DFT results

r2SCAN gives an O atom (bonded to 3 In; 3.96 Å from the defect) at interstitial H (charge -1; as H on metal; nearest metals Zn at 1.8 Å, In at 1.9 Å, Zn at 2.7 Å, Ga at 2.7 Å and In at 2.8 Å) in a-InGaZnO4 at a low density of 5.24 g/cm³ (remark: not checked against measurements; a learned potential made the glass; usually not the lowest form at this charge; includes a lasting rearrangement of the glass; without the cell's charged background, about 0.2 eV higher per unit of positive charge; with the core hole its sign may differ) an initial-state O 1s core-level shift (CLS) from the mean O binding energy in the defect-free film of -0.52 eV and an initial-state chemical shift of the O 1s XPS binding energy from the same atom's defect-free value of -0.15 eV.